First-principles data

DFT (r2SCAN) predicts that trigonal Os₂Fe₂Li₂O₉ (space group P-3c1, trigonal) has a volume of 10.1 Å³/atom.